formula	symmetry	method	result
tetragonal calcium lanthanum aluminum oxide CaLaAlO4	I4mm	r²SCAN	rms atomic displacement of calcium per Cartesian direction at 298 K 0.082 Å; rms atomic displacement of lanthanum per Cartesian direction at 298 K 0.062 Å; rms atomic displacement of aluminum per Cartesian direction at 298 K 0.064 Å; rms atomic displacement of oxygen per Cartesian direction at 298 K 0.082 Å
triclinic ordered Hf0.875Zr0.125O2	P-1	r²SCAN	rms atomic displacement of hafnium per Cartesian direction at 298 K 0.052 Å; rms atomic displacement of zirconium per Cartesian direction at 298 K 0.053 Å; rms atomic displacement of oxygen per Cartesian direction at 298 K 0.070 Å